When a Zn atom (bonded to 4 O; 3.01 Å from the defect) at interstitial H (charge -1; as H on metal; nearest metals In at 1.8 Å, In at 1.9 Å, Zn at 2.7 Å, Zn at 3.0 Å and In at 3.2 Å) in amorphous multicomponent oxide with In, Ga and Zn cations in a mole ratio of 2:1:1 is calculated with r2SCAN (remark: such values missed their lab check; a learned potential made the glass; usually not the lowest form at this charge), the C_Q(⁶⁷Zn) is 22.8 MHz and the EFG asymmetry parameter η is 0.53.